Task: estimate the hybrid DFT (HSE06) result for ordered Cd₀.₅Hg₀.₂₅Zn₀.₂₅Se (Pm, No. 6).
Answer: theoretical density 6.069 g cm⁻³ and mean nearest-neighbour distance 2.568 Å

Q: What does MACE-MPA-0 (machine-learned potential) give for BaCa2Cu2Ga2 (R-3m) (remark: doubtful: it relaxed to a cell whose proportions differ from the given one's by over 8%)?
A: The formation energy per atom is -0.26 eV per atom.

Task: estimate the hybrid DFT (HSE06) result for MoNi3 (Pm-3n).
Answer: lowest ω_opt(Γ) (< 0 if imaginary) 128.2 1/cm

Q: What does PET-OMat-S (machine-learned potential) give for AgAlGa₂La (I-4m2, No. 119) (remark: without LO-TO splitting)?
A: The top zone-centre optical mode is 248 1/cm.